First-principles data

r²SCAN run on Ra2Ag5CmS6 (#12) finished: hole effective mass along [010] = 0.51 m_0, hole effective mass at 20° from the c axis = 1.7 m_0, hole eff. mass (15° from [101]) = 2.4 m_0
r2SCAN+rVV10 run on C24H18CuN2O8 (#2) finished: opposite-spin valence band edge below the VBM = 0.04 eV, fully spin-polarised energy range at the bottom of the conduction band = 0.29 eV
r²SCAN run on Y2In5Ge (Pmmm) finished: spectral width of the hyperbolic regime = 0.00 eV, interband ε2 averaged over 800–2500 nm = 51
r2SCAN+U+rVV10 run on CsFeI4 (caesium tetraiodoferrate(III)) (#14) finished: Weiss temperature = -105 K
r²SCAN run on Y3Co4 (#71) finished: C44 = 42.1 GPa, C55 = 36.8 GPa, C66 = 38.8 GPa
r²SCAN run on BaSrCuGe3 (#69) finished: interband ε2 averaged over 800–2500 nm = 15
r²SCAN run on PbZrO3 (lead zirconium oxide) (#38) finished: hole effective mass along the a axis = 0.40 m_0, effective mass of holes in the c direction = 0.96 m_0, hole effective mass along [010] = 1.0 m_0
r²SCAN run on Sr3Au9Ge2 (#58) finished: N(EF) with SOC = 0.37 per eV per atom
r2SCAN+rVV10 shifted to the HSE06 gap run on Cs3La2TbSe6 (C2/m) finished: long-wavelength limit of the optical refractive index n∞ = 2.25, electronic dielectric constant = 5.06, index of refraction n for 589 nm light = 2.39, birefringence Δn at long wavelengths = 0.083, Δn at 589 nm = 0.114, Vd = 11
r²SCAN run on MnNi4Ir (#65) finished: colour parameter L* = 85, CIELAB a* (+ red, − green) = 0.00, b* (CIELAB color) = 2, chroma C* = 2
r²SCAN run on Y4GeAs2 (#122) finished: Y 4d electron count per atom (filled states) = 2.1, Ge 4s electron count per atom (filled states) = 1.3, Ge 4s-band center vs. EF (occupied states) = -8.58 eV, Ge 4p electron count per atom (filled states) = 3.2, Ge 4p-band center vs. EF (occupied states) = -2.19 eV, As 4s electron count per atom (filled states) = 1.5
HSE run on Ba2BiMnTe5 (#36) finished: calculated Eg = 0.00 eV
r²SCAN run on Zn3Sb4O6F6 (#217) finished: compression modulus = 81 GPa
r2SCAN+rVV10 run on RbMgSbSe3 (#11) finished: V/N = 31.7 Å^3/atom
r²SCAN run on Ta3Ru (#71) finished: tantalum 5d density of states at the Fermi energy per eV per tantalum atom = 0.44, ruthenium 4d density of states at the Fermi energy per eV per ruthenium atom = 0.23
r²SCAN run on Sc2Ni9Cu (#123) finished: spectral width of the hyperbolic regime = 0.00 eV, interband ε2 averaged over 800–2500 nm = 44